Formula, Space group, Method, Result
monoclinic MoP2 (molybdenum diphosphide), "C2/m, No. 12", r2SCAN meta-GGA, real permittivity ε′ at 633 nm 21; Im(ε) at 633 nm 14
orthorhombic Pr2Co3Ge5, "Ibam, No. 72", r2SCAN meta-GGA, volume 17.1 Å³/atom
Ba3Nb2O2(PO4)4, P-1, r2SCAN meta-GGA, energy separation ΔE to the next valence band 0.13 eV
rhombohedral K2SnTeO6, "R3, No. 146", r2SCAN meta-GGA, average electron effective mass 0.49 mₑ